Calculated properties

crystal  space group  system  method  result
Bi5Sb7  Cm, No. 8  -  MACE-MPA-0 (machine-learned potential)  lowest ω_opt(Γ) (< 0 if imaginary) 43.30 1/cm
AgSnCrSe3  Cmcm  (010) surface, 14.4 Å film  DFT-r2SCAN  DOS within ~0.2 eV of EF 0.103 states/eV per atom; spin polarization near the Fermi level 82.75 %; highest spin magnetic moment among all atomic sites 3.072 μB
Li10Ga2SeS7  P-1, No. 2  intermediate pair  DFT-HSE06  calculated maximum bandgap in the neighbourhood of the Fermi energy 3.806 eV; calculated energy gap between occupied and unoccupied states 3.806 eV; pair interaction energy (negative = attractive) -0.009 eV
SrPdAgSi2  I-4m2, No. 119  -  OFR2  calculated bandgap 0.00 eV